First-principles data

Ir (Fm-3m), solute Si on the (111) surface, unreconstructed, with the B step (close-packed, with a triangular microfacet), on the vicinal (332) surface with terraces 12.5 Å wide, one Si per 8.1 Å of step, relative to Si in place of a top-layer Ir atom in the terrace's middle by r²SCAN+rVV10 on rescaled PBEsol geometries (remark: not checked against measurements; the guest largely left this site as it relaxed) -> site energy (in place of a top-layer Ir atom at the step's foot) 0.01 eV
Au (Fm-3m), Te on Au's site at the coherent twin boundary on (111), relative to its site in the bulk by RPBE on rescaled r²SCAN geometries (VASP) (remark: not checked against measurements) -> site energy (0.0 Å from the fault's middle, in hexagonal stacking) -0.052 eV, site energy (2.4 Å from the fault's middle, in cubic stacking) -0.046 eV
BP (F-43m), Y on B's site at the coherent twin boundary on (111), a rotation twin, charge 0, relative to its site in the bulk by r²SCAN (VASP) (remark: not checked against measurements; a lower structure may be missing) -> site energy (1.0 Å from the fault's middle towards the anion face, in hexagonal stacking) 0.068 eV, site energy (1.6 Å from the fault's middle towards the cation face, in cubic stacking) -0.318 eV, site energy (3.6 Å from the fault's middle towards the anion face, in cubic stacking) 0.229 eV, site energy (4.3 Å from the fault's middle towards the cation face, in cubic stacking) 0.048 eV, site energy (6.9 Å from the fault's middle towards the cation face, in cubic stacking) 0.003 eV
BAs (F-43m), interstitial Cu at the coherent twin boundary on (111), a rotation twin, charge +1, relative to its lowest site in the bulk on the polar fault's lower-energy side by HSE06 on r²SCAN geometries (VASP) (remark: not checked against measurements; uncertain by about 0.005 eV from the potential step across the fault) -> site energy (2.5 Å from the fault's middle towards the cation face, beside 4 B) 0.010 eV, site energy (3.1 Å from the fault's middle towards the anion face, beside 4 B) -0.007 eV
SiC (F-43m), Cu interstitial at the (111) ISF, charge +1, relative to its lowest site in the bulk on the polar fault's lower-energy side by HSE06 on r²SCAN geometries (VASP) (remark: not checked against measurements; uncertain by about 0.01 eV from the potential step across the fault) -> site energy (1.6 Å from the fault's middle towards the cation face, beside 3 C) 0.335 eV, site energy (4.1 Å from the fault's middle towards the cation face, beside 4 C) 0.012 eV
ScAl3 (Pm-3m), Cu substituting for Sc at the (111) coherent twin boundary, a mirror twin, relative to its site in the bulk by RPBE on rescaled r²SCAN geometries (VASP) (remark: not checked against measurements; the reference site may not be converged) -> site energy (0.0 Å from the fault's middle, beside 12 Al) -0.117 eV, site energy (2.3 Å from the fault's middle, beside 12 Al) -0.186 eV
CdSe (P63mc), Sc on Cd's site at the I2 stacking fault on (0001), charge +1, relative to its site in the bulk on the polar fault's lower-energy side by HSE06 on r²SCAN geometries (VASP) (remark: not checked against measurements; uncertain by about 0.01 eV from the potential step across the fault) -> site energy (0.4 Å from the fault's middle towards the cation face, in cubic stacking) 0.054 eV, site energy (3.1 Å from the fault's middle towards the anion face, in cubic stacking) 0.016 eV
C (Fd-3m), As substituting for C at an intrinsic stacking fault (ISF) on (111), charge 0, with its carrier, as in a heavily doped crystal, relative to its site in the bulk by HSE06 on r²SCAN geometries (VASP) (remark: not checked against measurements; the cell has little or no gap) -> site energy (0.3 Å from the fault's middle, in hexagonal stacking) -0.241 eV, site energy (1.8 Å from the fault's middle, in hexagonal stacking) -0.105 eV